Calculated properties

- tetragonal SrMg4Ge3 (P4/mmm, No. 123): DFT-r2SCAN density 3.70 g/cm³, energy above competing phases 0 meV/atom, cohesive energy 3.00 eV/atom, states at Fermi level 0.10 per eV per atom
- monoclinic NaNi3O6 (C2/m, No. 12): DFT-r2SCAN bulk modulus 76 GPa
- tetragonal ZrRh6Zn (P4/mmm, No. 123): G0W0@r2SCAN lifetime of electrons at 2 eV by G0W0 6.3 fs, inelastic mean free path of electrons at 2 eV by G0W0 3.0 nm, inelastic mean free path of electrons at 5 eV by G0W0 1.6 nm, lifetime of holes at 2 eV by G0W0 2.7 fs, inelastic mean free path of holes at 2 eV by G0W0 0.8 nm
- TiO (Fm-3m), gap: HSE06, wavelength: 248, period: 100, width: 30, height: 150: Meep, on PBEsol wire-grid extinction ratio at 248 nm -0.2 dB, wire-grid transmittance at 248 nm 67 %
- orthorhombic ScGaO3 (Pna21, No. 33): r2SCAN+rVV10, for one domain at 0 K size of the longitudinal piezoelectric coefficient d along c 2.9 pC/N
- orthorhombic lithium cobalt orthosilicate (Pna21, No. 33): r2SCAN+U density 3.34 g/cm³, energy above competing phases -33 meV/atom
- orthorhombic Sc2Ir3Al (Cmmm, No. 65): DFT-r2SCAN volume 15.5 Å³ per atom
- C15b Laves phase MgCu4Sn: DFT-r2SCAN bulk modulus 116 GPa